Simulation summary

Calculations on SnSi9 (R3m) with DFT (PBEsol) yield a volume of 21 Å³ per atom.
Calculations on Ru2GeSi (Pmn2_1) (+1% biaxial strain in the (001) plane) with MACE-MPA-0 (machine-learned potential) yield a volume of 15 Å³ per atom.